When the band of the rock of CH3 bonded to Si (mixed with the antisymmetric Si-C stretch of CH3 bonded to Si; the 2nd highest in wavenumber of 3 such; 2 modes per cell) at the reacting site before the step O-SiMe3* + GaMe3 → O-GaMe2* + SiMe4 (earlier: SiMe3(NMe2) binds at O-H and loses NMe2 as HNMe2) on Q³ α-cristobalite SiO₂(101) surface (4.9 SiOH nm⁻²) (1.6 nm² cell) is calculated with PBEsol (remark: not checked against measurements), the out-of-plane IR intensity per cell is 0.0 km/mol.